| compound | space group | system | observed | theory | remark | result |
|---|---|---|---|---|---|---|
| Cu3Zn3In | P4/nmm, no. 129 | - | - | r²SCAN | - | atomic volume 14.3 Å³/atom |
| NbV5C3 | C2/m, no. 12 | (111) facet | - | r²SCAN | - | E_surf 2.80 J/m^2 |
| CdIn2SnAs4 | I-4, no. 82 | (102) facet | - | r2SCAN+rVV10 | - | E_surf 0.69 J/m^2 |
| ZrGe | Cmcm | - | - | r²SCAN | - | bulk modulus 131 GPa |
| Mg3NiSb | R3m, no. 160 | - | - | r2SCAN+rVV10 | the magnetic order is undecided | site magnetic moment (max.) 0.44 μB; abs(P(EF)) 10 % |
| low quartz (silicon dioxide) | - | - | cohesive energy = 1859 kJ/mol (α-quartz, 298 K, enthalpy of atomisation from thermochemical data) | diffusion Monte Carlo on cohesion (with LDA's fixed nodes) | - | diffusion Monte Carlo cohesive energy 6.54 eV/atom |
| ordered CdTe0.5S0.5 | I-42d, no. 122 | - | - | r2SCAN+rVV10 | - | formation energy per atom -0.63 eV/atom |
| HfNbMn3Ga | P63mc | (10-10) surface | - | r²SCAN | - | WF 4.06 eV |